First-principles data

rev-vdW-DF2 predicts that RuO4 (C2/c) (-1% biaxial strain in the (001) plane) has an average volume per atom of 15.1 Å³ per atom.
DFT-r2SCAN gives ZnBe4SeTe4 (Imm2) a calculated band gap of 2.11 eV.
BLYP predicts that BaSrAu4Sn4 (P4mm, no. 99) (remark: doubtful: the k-mesh, or the interpolation on it, may be too coarse) has a DOS within ~0.2 eV of E_F of 0.470 states/eV per atom.
BLYP+D3 gives kesterite Cu2ZnSnSe4 (I-4) (+3% shear strain between [100] and [001]) an elastic strain energy of 2.258 meV per atom and a tangential stress of 1.028 GPa.
RS-DDH predicts that orthorhombic SiS2 (Ibam) (-4.5% biaxial strain in the (010) plane, other dimensions held) has an imaginary refractive index (589 nm) of 0.000.
DFT-r2SCAN gives Mo2Ru3 (P3m1) a DOS within ~0.2 eV of E_F of 0.884 states/eV per atom.
DFT-HSE06 predicts that SrPdCuZn (R3m, no. 160) has an average volume per atom of 22.0 Å³ per atom.
PBEsol+DMFT predicts that PtPd2Te3Se3 (R3, no. 146) has a largest lasting magnetic moment of any d shell in the paramagnetic regime of 0.033 μB, a max. d-shell μ_inst of 0.869 μB and a quasiparticle mass enhancement factor m*/m_b of 1.020.